low-density amorphous structure of InGaZnO4 at 4.75 grams per cubic centimetre, O atom (bonded to 2 In, 1 Ga and 1 Zn at 1.90 to 2.32 Å), non-defective cell, melt-quench realization 7; r2SCAN with semicore states (remark: such values missed their lab check; a learned potential made the glass); electric quadrupole coupling constant C_Q of the O-17 nucleus -2.33 MHz